PET-OMat-S (machine-learned potential) run on Ga3Al2As3Sb2(11-20) (R3m, rhombohedral), 8.3 Å slab finished: specific surface energy = 0.5 J/m2
SevenNet-0 (machine-learned potential) run on HfZrO4 (P-4m2, tetragonal), F-for-O substitution (next to 2 Zr), 1 in every 16 substituted finished: substitutional energy = 0.7 eV
PBEsol run on AuNiSn, film, in (001) orientation,, about 12 Å thick, with antimony in place of the outermost tin finished: work function = 4.7 eV
r2SCAN run on AgCrP2Se6 (C2, monoclinic), nanosheet, 2-layer stack finished: E_vac − E_VBM = 5.5 eV